Simulation summary

According to r²SCAN, PtYGe [I41md] has a ΔE_f of -1.16 eV per atom.